According to LDA, ZrCrCN in R3m ((0001) plane strained biaxially by -1.5%) (remark: not the ground state) has a density of states N(E) averaged over approximately EF ± 0.2 eV of 0.699 states/eV per atom, a ⟨vF⟩ of 2.569 10⁵ m/s, a spin polarization around the Fermi energy of 51.01 % and a highest spin moment of any atom of 1.806 μ_B.